Calculated properties

With r²SCAN, we obtain for trigonal Ba2H3Br (P-3m1) a maximum phonon wavenumber of 996 cm-1, a highest zone-centre LO frequency of 996 cm-1, an average phonon frequency ⟨ω⟩ of 412 cm-1, an equivalent Debye temperature for the first phonon frequency moment of 791 K, a width of the largest phonon bandgap of 330 cm-1 and a zero-point energy of 76.7 meV/atom. With r2SCAN+rVV10 and r2SCAN, we obtain for monoclinic GaTe (C2/m) a frequency of the strongest Raman-active phonon of 116 cm-1, a percentage of the total Raman spectral area in the strongest line of 42, a scattering efficiency of the most intense Raman band of 9000 ×10⁻⁹ per cm per sr, a Raman scattering efficiency dS/dΩ summed over all modes of 21000 ×10⁻⁹ per cm per sr and an average electronic contribution to the dielectric constant of 8.66. Experimentally, it has an electronic permittivity of 6.2.